DFT results

Compound & Method & Remark & Result \\
\hline
crystalline Hf3ZrC4/a-ZrO2 gate stack, interfacial oxygen 2 nm⁻² & r2SCAN meta-GGA & a learned potential made the glass; this method failed its lab check & effective work function 3.653 eV \\
crystalline CrPd on amorphous HfO2 with 7 O/nm² between them & r2SCAN meta-GGA & a learned potential made the glass; this method failed its lab check & effective work function 5.248 eV \\
crystalline W3AlN4/a-Al2O3 gate stack & r2SCAN meta-GGA & a learned potential made the glass; this method failed its lab check & effective work function 4.007 eV \\
crystalline Ti3ZrC4 on amorphous HfO2 with 4.5 O/nm² between them & r2SCAN meta-GGA & a learned potential made the glass; this method failed its lab check & effective work function 3.620 eV \\
Ir3Au on amorphous HfO2 & r2SCAN meta-GGA & a learned potential made the glass; this method failed a lab check: effective work function on HfO₂ & effective work function 4.687 eV \\
crystalline NbTaC2/a-ZrO2 gate stack, interfacial oxygen 7 nm⁻² & r2SCAN meta-GGA & a learned potential made the glass; this method failed its lab check & effective work function 3.912 eV \\
Mn3Ti/a-HfO2 gate stack & r2SCAN meta-GGA & a learned potential made the glass; this method failed a lab check: effective work function on HfO₂ & effective work function 3.783 eV \\
Ca3Al/a-SiO2 gate stack & r2SCAN meta-GGA & a learned potential made the glass & effective work function 2.891 eV; work function of the parted electrode 2.758 eV \\
crystalline Hf3MoN4 on amorphous HfO2 & r2SCAN meta-GGA & a learned potential made the glass; this method failed its lab check & effective work function 3.380 eV \\
Nb3Ir on amorphous Al2O3 & r2SCAN meta-GGA & a learned potential made the glass; this method failed a lab check: effective work function on HfO₂ & effective work function 4.025 eV \\
crystalline Ti3HfN4/a-HfSiO4 gate stack, interfacial oxygen 7 nm⁻² & r2SCAN meta-GGA & a learned potential made the glass; this method failed its lab check & effective work function 5.656 eV \\
crystalline Zr3AlC4 on amorphous Al2O3 with 7 O/nm² between them & r2SCAN meta-GGA & a learned potential made the glass; this method failed its lab check & effective work function 4.350 eV \\
crystalline PtTa/a-HfO2 gate stack, interfacial oxygen 4.5 nm⁻² & r2SCAN meta-GGA & a learned potential made the glass; this method failed its lab check & effective work function 4.454 eV \\
Cr/a-HfSiO4 gate stack & r2SCAN meta-GGA & a learned potential made the glass; this method failed a lab check: effective work function on HfO₂ & effective work function 4.167 eV \\
crystalline HfZrN2 on amorphous Al2O3 with 7 O/nm² between them & r2SCAN meta-GGA & a learned potential made the glass; this method failed its lab check & effective work function 4.612 eV \\
crystalline IrNb/a-HfO2 gate stack, interfacial oxygen 2 nm⁻² & r2SCAN meta-GGA & a learned potential made the glass; this method failed its lab check & effective work function 4.314 eV \\
largely disordered Ca3Al/a-Al2O3 gate stack & r2SCAN meta-GGA & a learned potential made the glass; this method failed its lab check & effective work function 3.021 eV \\
W3Co/a-SiO2 gate stack & r2SCAN meta-GGA & a learned potential made the glass & effective work function 4.179 eV; work function of the parted electrode 4.317 eV \\
crystalline Ti3TaN4/a-HfO2 gate stack & r2SCAN meta-GGA & a learned potential made the glass; this method failed its lab check & effective work function 3.642 eV \\
crystalline MoTa/a-ZrO2 gate stack, interfacial oxygen 7 nm⁻² & r2SCAN meta-GGA & a learned potential made the glass; this method failed its lab check & effective work function 4.138 eV \\
largely disordered Ba/a-Al2O3 gate stack, interfacial oxygen 2 nm⁻² & r2SCAN meta-GGA & a learned potential made the glass; this method failed its lab check & effective work function 3.146 eV \\
crystalline Zn/a-Al2O3 gate stack & r2SCAN meta-GGA & a learned potential made the glass; this method failed its lab check & effective work function 4.292 eV \\
TaY/a-HfO2 gate stack & r2SCAN meta-GGA & a learned potential made the glass; this method failed a lab check: effective work function on HfO₂ & effective work function 3.308 eV \\
HfZr/a-SiO2 gate stack & r2SCAN meta-GGA & a learned potential made the glass & effective work function 3.527 eV; work function of the parted electrode 3.383 eV; unrelaxed work of separation 2.491 J/m² \\